Experimentally, BaMoO4 (I41/a) has an optical gap of 4.47 eV (scheelite, powder, ball-milled 30 min at 850 rpm, crystallite size 27 nm, UV-Vis absorption).
Q: What does DD-RSH-CAM give for scheelite-type BaMoO4?
A: The calculated widest gap near the Fermi level is 7.632 eV and the calculated gap between filled and empty levels is 7.632 eV.

Task: estimate the HSE06 result for PtGeS2Se (C2/m).
Answer: calculated widest gap near the Fermi level 1.817 eV and calculated gap between filled and empty levels 1.817 eV